a-As2Se3, reaction As-As + HF → As-F + H-As of one molecule with one As-As bond, minimum encountered when sampling such bonds by PBE0-D3(BJ) on r2SCAN+rVV10 geometries (remark: barely checked against measurements; a learned potential made the glass; probably about 0.2 eV too low, to judge by coupled cluster on molecules) -> relative TS energy ΔETS (w.r.t. the gas-phase reactant and guest-free glass) 0.92 eV
α-quartz SiO2(10-10) with a vicinal silanol density of 7.6 nm⁻², etch step (*O)3Si(OH) + HF(g) + NH3(g) → (*O)3SiF + H2O(g) + NH3(g) (HF replacing OH, with NH3 as the proton's relay), periodic slab with a lateral area of 1.31 nm² by RPBE//r2SCAN+rVV10 (remark: r2SCAN+rVV10 missed its lab check on barriers; a higher saddle may lie on the way; the saddle covers only a later part of the step) -> saddle-point energy relative to the separated-reactant asymptote 0.57 eV
amorphous HfSiO4, reaction Si-O + HBr → Si-Br + H-O of one molecule with one Si-O bond, at one 1.62 Å bond picked as typical, with the attacked Si bonded to 4 O, and the leaving O to 2 Si at an angle of 138° to the bond by PBE0-D3(BJ) on r2SCAN+rVV10 geometries (remark: barely checked against measurements; a learned potential made the glass; probably about 0.2 eV too low, to judge by coupled cluster on molecules; the search is unsure in glasses with a metal) -> relative TS energy ΔETS (w.r.t. the gas-phase reactant and guest-free glass) 2.01 eV, reaction barrier measured from the molecule's most stable state beside the bond 1.87 eV
a-InGaZnO4, reaction Zn-O + CH3OH → Zn-OCH3 + H-O of one molecule with one Zn-O bond, minimum encountered when sampling such bonds by r2SCAN on r2SCAN+rVV10 geometries (remark: barely checked against measurements; a learned potential made the glass; probably about 0.2 eV too low, to judge by coupled cluster on molecules; the search is unsure in glasses with a metal; the molecule may have easier ways to react; a higher saddle may lie on the way) -> relative TS energy ΔETS (w.r.t. the gas-phase reactant and guest-free glass) 1.33 eV